First-principles data

splitting of surface-bound (CH₃)₃CNH₂ into surface-bound CH₃C(CH₂)(CH₃)NH₂ and H on the iridium (111) surface already carrying 1.9 ethylcyclopentadienyl ligands per square nanometer, slab area 1.61 × 10⁻¹⁴ cm² per cell by optB88-vdW//rev-vdW-DF2 (remark: the same calculation in rev-vdW-DF2 missed its lab check on clean surfaces' barriers; the clean surface's cell may differ in width) -> ΔE_TS relative to the clean surface (gas-phase reference for both) 0.45 eV
the reaction CoCp(CO)2* → Co(CO)2* + (Cp)* on Si-terminated CoSi2(111) precovered with 6.1 Co per nm², 1.49 nm² cell by optB88-vdW//rev-vdW-DF2 (remark: the same calculation in rev-vdW-DF2 missed its lab check on clean surfaces' barriers; DFT didn't follow the whole path; the clean surface's value is doubtful) -> ΔE_TS relative to the clean surface (gas-phase reference for both) -1.56 eV
TiCl₄* → TiCl₃* + Cl* on Si-terminated C54-TiSi₂(111) with 5.9 I/nm² preadsorbed, slab area 1.36 × 10⁻¹⁴ cm² per cell by RPBE//rev-vdW-DF2 (remark: the layer has a lower arrangement that the search missed; only an estimate, as no saddle converged; it binds differently on the clean surface) -> ΔE_TS relative to the clean surface (gas-phase reference for both) 0.50 eV
CH₃CH₂I(ads) → CH₃CHI(ads) + H(ads) on Ru(0001) with 1.3 nm⁻² of preadsorbed hexafluoroacetylacetonate, 1.59 nm² cell, hfac: hexafluoroacetylacetonate by optB88-vdW//rev-vdW-DF2 (remark: the same calculation in rev-vdW-DF2 missed its lab check on clean surfaces' barriers; only an estimate, as no saddle converged; the clean surface's cell may differ in width; the clean surface's value is doubtful; further bonds break past the saddle) -> ΔE_TS relative to the clean surface (gas-phase reference for both) 0.10 eV
N₂H₄(ad) → 2 NH₂(ad) on Mo(110) (C₆H₆ precoverage: 1.7 nm⁻²), slab area 1.75 × 10⁻¹⁴ cm² per cell by optB88-vdW//rev-vdW-DF2 (remark: the same calculation in rev-vdW-DF2 missed its lab check on clean surfaces' barriers; the clean surface's cell may differ in width) -> ΔE_TS relative to the clean surface (gas-phase reference for both) 0.27 eV
dissociation of adsorbed Si₂Cl₆ into 2 SiCl₃* on Ni/Si-terminated NiSi(111) precovered with 2.6 PF₃ nm⁻², slab area 1.16 × 10⁻¹⁴ cm² per cell by r2SCAN+rVV10//rev-vdW-DF2 (remark: the same calculation in rev-vdW-DF2 missed its lab check on clean surfaces' barriers; only an estimate, as no saddle converged; the clean surface's value is doubtful; further bonds break past the saddle; it binds differently on the clean surface) -> ΔE_TS relative to the clean surface (gas-phase reference for both) 0.64 eV
the reaction Al(hfac)* → Al* + hfac* on Al-terminated θ-CuAl2(001) precovered with 8.2 F per nm², 1.83 nm² cell, hfac: hexafluoroacetylacetonate by r2SCAN+rVV10//rev-vdW-DF2 (remark: the same calculation in rev-vdW-DF2 missed its lab check on clean surfaces' barriers; the barrier may be too high, as the path starts above the reactants' lowest state; the surface itself rearranges; the layer rearranges into a higher form than its reference, and a lower one may exist; may include a further rebuilding of the surface; the clean surface's cell may differ in width; it binds differently on the clean surface) -> ΔE_TS relative to the clean surface (gas-phase reference for both) 1.23 eV
dissociation of adsorbed Ni(CO)₄ into adsorbed Ni(CO)₃ and CO on the Al/Ni-terminated NiAl(110) surface bearing 3.2 CH₃ per nm², slab area 0.94 × 10⁻¹⁴ cm² per cell by rev-vdW-DF2 (remark: this method missed its lab check on clean surfaces' barriers; the clean surface was searched harder than the layer; the clean surface's value is doubtful) -> ΔE_TS relative to the clean surface (gas-phase reference for both) -0.04 eV
fragmentation of surface-bound Ta(CH₃)₃Cl₂ into Ta(CH₃)₂Cl₂ and CH₃ adsorbates on Al-terminated Al₃Ta(110) after preadsorption of 17.2 × 10¹⁴ H atoms/cm², slab area 1.4 × 10⁻¹⁴ cm² per cell by r2SCAN+rVV10//rev-vdW-DF2 (remark: the same calculation in rev-vdW-DF2 missed its lab check on clean surfaces' barriers; the surface itself rearranges; the layer rearranges into a higher form than its reference, and a lower one may exist; the search may have missed a lower arrangement of the layer; may include a further rebuilding of the surface; only an estimate, as no saddle converged; DFT didn't follow the whole path; the clean surface's value is doubtful; it binds differently on the clean surface) -> ΔE_TS relative to the clean surface (gas-phase reference for both) 0.40 eV
reaction Rh(CH2CHCHCH2)(Cp)* → Rh(CH2CHCHCH)(Cp)* + H* on Rh(111) precovered with 5.7 NH per nm², slab area 1.57 × 10⁻¹⁴ cm² per cell by RPBE//rev-vdW-DF2 (remark: it binds differently on the clean surface) -> ΔE_TS relative to the clean surface (gas-phase reference for both) 2.24 eV
decomposition of RhCl₃* to RhCl₂* + Cl* over Al/Rh-terminated RhAl(110) in the presence of coadsorbed CH₃ (7.9 nm⁻²), slab area 1.01 × 10⁻¹⁴ cm² per cell by r2SCAN+rVV10//rev-vdW-DF2 (remark: the same calculation in rev-vdW-DF2 missed its lab check on clean surfaces' barriers) -> ΔE_TS relative to the clean surface (gas-phase reference for both) 2.77 eV
the reaction ScBr3* + Al* → ScBr2* + AlBr* on Al/Sc-terminated Al3Sc(111) precovered with 16.4 Al per nm², 1.16 nm² cell by rev-vdW-DF2 (remark: this method missed its lab check on clean surfaces' barriers; the surface itself rearranges; the layer rearranges into a lower form than its reference) -> ΔE_TS relative to the clean surface (gas-phase reference for both) 0.20 eV